Q: What does DFT (PBE) give for the (110) face of Hf₆C₅ (space group #12) (14.1 Å thick layer)?
A: The calculated band gap is 0.00 eV.

Task: estimate the DFT (PBE) result for the (10-11) surface of hcp Cu (space group P63/mmc) (3.9 Å film).
Answer: work function 4.70 eV
In the lab, Cu (Fm-3m) shows a work function of 4.48 eV (clean surface).

Task: estimate the PET-MAD-S 1.6+D3(BJ) (machine-learned potential) result for the (001) face of rock-salt KF (10.6 Å thick layer).
Answer: surface energy 0.34 J/m²

Q: What does DFT (LDA) give for a sheet of TaMoS2Se2 (space group Cm) (1 layer)?
A: The density of states within about 0.2 eV of the Fermi level is 0.555 states/eV per atom.

Task: estimate the DFT (PBE) result for MgZnSe2 (space group R3m).
Answer: lattice constant a 4.146 Å and lattice constant c 20.37 Å

Q: What does r²SCAN+D3(BJ)-ATM give for a neutral Al-on-Cu antisite (next to 8 Cu) in β1-Cu3Al (space group Fm-3m) (32-atom cell, Al-rich)?
A: The formation energy is -0.57 eV.

Task: estimate the PET-OMat-S+D3(BJ) (machine-learned potential) result for the Zn_Ga defect in In₃GaSe₂S₂ (space group #156) (-3% (0001) epitaxial strain, dopant fraction 1/4).
Answer: substitution energy 0.53 eV

Q: What does DFT (PBEsol) give for Zn substituting for Fe (site 3 of 4) in Fe7Co4Ni3 (space group P4/mmm) (7.14% Zn)?
A: The density of states within about 0.4 eV of the Fermi level is 0.984 states/eV per atom, the spin polarisation near the Fermi level is -65.91 %, the net spin moment of the cell is 52.52 μB and the largest spin moment on one atom is 2.748 μB.

Task: estimate the hybrid DFT (HSE06) result for the Ge_Al defect in wurtzite AlAs (substitution level 1/18).
Answer: calculated widest gap near the Fermi level 0.882 eV, calculated gap between filled and empty levels 0.000 eV and largest spin moment on one atom 0.141 μB
Measurements on undoped AlAs (sphalerite, F-43m) find a band gap of 2.23 eV (298 K).

Q: What does PET-OMat-S (machine-learned potential) give for L12 Ni₃Pt?
A: The volume is 12.1 Å³ per atom.

Task: estimate the DFT (LDA) result for In2GaAlAsN3 (space group Pm).
Answer: volume 15.3 Å³ per atom

Task: estimate the PET-MAD-S 1.6 (machine-learned potential) result for Zn₃Cd₂S₄Se (space group #8).
Answer: formation energy -0.91 eV per atom

Q: What does SCAN give for the neutral V_Ge defect (next to 1 Ge and 3 Si) in ordered Ge₀.₃₇₅Si₀.₆₂₅ (space group #35) (32-atom supercell, Ge-rich conditions) (remark: doubtful: it includes the strain energy of another functional's geometry)?
A: The formation energy is 3.71 eV.

Q: What does PBE+D4 give for the (11-20) face of CuGaAsBr (space group #160) (8.1 Å thick layer) (remark: doubtful: it includes the strain energy of another functional's geometry)?
A: The surface energy is 0.52 J/m².

Task: estimate the MACE-MPA-0 (machine-learned potential) result for Pb₃ZrTi₂O₉ (space group #6).
Answer: volume 14.8 Å³ per atom

Task: estimate the DFT (PBE) result for Ba substituting for K in KLiTa2O6 (space group R3) (1 in 4).
Answer: calculated widest gap near the Fermi level 2.345 eV and calculated gap between filled and empty levels 0.000 eV

Q: What does PBE+D3(BJ) give for ordered SnS₁.₅Se₀.₅ (space group #6)?
A: The volume is 23.4 Å³ per atom.

Task: estimate the DFT (PBEsol) result for Cs₃KP₂O₆F₂ (space group #31).
Answer: energy of mixing from K2PO3F and Cs2PO3F in the Pnma structure 2.462 meV/atom

Task: estimate the DFT (PBE) result for the Bi_Sn defect in a sheet of SnPS₃ (substitution level 1/6).
Answer: work function 4.39 eV

Q: What does DFT (LDA) give for the (0001) surface of α-quartz SiO2 (space group P3221) (5.4 Å film) (remark: doubtful: it includes the strain energy of another functional's geometry)?
A: The surface energy is 2.58 J/m².
In experiments on SiO2 (quartz, P3121), the mean surface energy is 0.78 J/m² (powder).

Q: What does DFT (PBEsol) give for the neutral V_Zr defect in cubic BaZrO₃ (space group #221) (40 atoms/cell) (remark: doubtful: the moment doesn't fit the electron count, so bands are partly filled on this k-mesh)?
A: The net spin moment of the cell is 2.992 μB and the largest spin moment on one atom is 0.436 μB.

Q: What does DFT (PBE) give for Ga substituting for Si (site 3 of 3) in Si5CGe4 (space group I-4m2) (10% Ga)?
A: The lattice constant a is 3.755 Å, the lattice constant c is 27.37 Å, the mean distance from the doped site to its 4 nearest neighbours is 2.428 Å and the change in volume per atom is 0.636 %.

Q: What does DFT (r2SCAN) give for the (010) face of YPb₂TaO₆ (space group #38) (9.3 Å thick layer)?
A: The electron affinity is 3.44 eV.

Task: estimate the PBE+D3(BJ) result for a 2D sheet of 1T'-MoTe₂ (2 ML).
Answer: mean distance to the nearest neighbour 2.732 Å, height between the outermost atoms 10.79 Å and mean spacing of the layers 6.675 Å